Compound & Symmetry & System & Theory & Remark & Result & expt. \\
\hline
hafnium oxide & P4$_2$/nmc & (100) facet, 9.0 Å thin film & r2SCAN+D3(BJ)-ATM & - & calculated electronic band gap 3.7 eV & bulk HfO2 (monoclinic, P21/c): band gap = 5.7 eV \\
C40 tungsten disilicide & - & neutral V$_{W}$ center, supercell size: 27 atoms, chemical potential limit: W-rich & DFT (r2SCAN) & - & E$_f$ 2.2 eV & - \\
B$_4$SbAs$_3$ & P$\bar{4}$3m & - & DFT (LDA) & - & Voigt–Reuss–Hill shear modulus 120.8 GPa; Young's modulus (Voigt–Reuss–Hill average) 277.7 GPa; ν$_{VRH}$ 0.150; empirically estimated Vickers hardness 18.24 GPa; v$_L$ (polycrystal) 7.187 km s⁻¹; speed of sound (shear waves, polycrystal) 4.613 km s⁻¹ & - \\
ZnMn & Pm$\bar{3}$m & Ni$_{Mn}$ center, Ni doping level: 6.25% & DFT-PBEsol & - & a-axis lattice constant 2.929 angstrom; mean distance between the dopant and its 8 nearest neighbours 2.498 angstrom; change in average atomic volume -0.766 % & - \\
Si4Ge3C & P-43m & - & GFN1-xTB (tight binding) & - & electronic DOS in a window of about ±0.4 eV centered on the Fermi energy 0.168 states/eV per atom; energy of mixing ΔE$_{mix}$ (reference states: SiGe and SiC, both in space group F$\bar{4}$3m) 138.2 meV/atom & - \\
Mg$_4$Na$_4$SbP$_3$ & Cm & - & BLYP & doubtful: it includes the strain energy of another functional's geometry & energy of mixing ΔE$_{mix}$ (reference states: NaMgP and NaMgSb, both in space group P63mc) 22.26 meV/atom & - \\
WNbS$_4$ & - & two-dimensional structure & DFT-PBEsol & - & work function φ 5.9 eV & - \\
Nb2CIn MAX phase & P63/mmc & W substituting for Nb, 1 in 16 & r2SCAN+SOC & - & electronic DOS in a window of about ±0.4 eV centered on the Fermi energy 0.430 states/eV per atom & - \\